Simulation summary

r2SCAN+SOC predicts that monoclinic intermetallic V10NbW [P2/m, monoclinic] has a DOS within ~0.4 eV of EF of 1.434 states/eV per atom. MS2 predicts that tetragonal Al1 Fe3 Ge1 Si1 [P4/mmm, tetragonal] has a DOS within ~0.4 eV of EF of 0.444 states/eV per atom. vdW-DF3-opt2 gives YScZnIn [P-43m] a DOS within ~0.4 eV of EF of 0.711 states/eV per atom. DFT-r2SCAN predicts that monoclinic intermetallic CoPd4In3 [P2/m, monoclinic] (-0.8% biaxial strain in the (001) plane) has a DOS within ~0.4 eV of EF of 0.388 states/eV per atom, a maximum local spin moment of 1.962 Bohr magnetons, an energy difference ΔE with respect to the unstrained lattice of 1.197 meV per atom and an average of the two in-plane principal stresses (tension taken as positive) of -1.364 GPa. DFT-PBEsol predicts that Ti9Zn3CN2 [P-3m1] has a DOS within ~0.4 eV of EF of 0.650 states/eV per atom. GAM gives orthorhombic As1 Mn1 O1 Rh1 [Pmmn, orthorhombic] (spins up-up-down-down) a DOS within ~0.4 eV of EF of 0.331 states/eV per atom, a maximum local spin moment of 4.311 Bohr magnetons and a ΔE vs. the calculation with initially parallel spins of 48.85 meV per Mn atom. DFT-r2SCAN gives tetragonal gadolinium cobalt germanide GdCo2Ge2 [I4/mmm, tetragonal] a DOS within ~0.4 eV of EF of 0.579 states/eV per atom and a maximum local spin moment of 7.184 Bohr magnetons. DFT-PBEsol gives rhombohedral palladium cobalt rhodium oxide PdCo2RhO6 [R3, rhombohedral] (R3 order with 75% unlike pairs) a DOS within ~0.4 eV of EF of 0.474 states/eV per atom, a spin polarization near the Fermi level of 15.73 %, a maximum local spin moment of 0.378 Bohr magnetons and an energy relative to the R3 ordering with 100% unlike pairs of 0.175 meV per atom. GFN1-xTB (tight binding) predicts that orthorhombic rhenium tungsten molybdenum selenide ReWMo2Se8 [Imm2, orthorhombic] (remark: doubtful: it relaxed to a cell whose proportions differ from the given one's by over 8%) has a DOS within ~0.4 eV of EF of 0.266 states/eV per atom. revTPSS gives hexagonal ordered Hf0.5Zr0.5C [P63/mmc, hexagonal] a DOS within ~0.4 eV of EF of 0.189 states/eV per atom. DFT-PBEsol gives Ag2ZnAsSeS3 [P1] a DOS within ~0.4 eV of EF of 0.305 states/eV per atom. MS2 predicts that rhombohedral Al2 N1 O1 Sc1 Si1 [R-3m, rhombohedral] has a DOS within ~0.4 eV of EF of 0.472 states/eV per atom.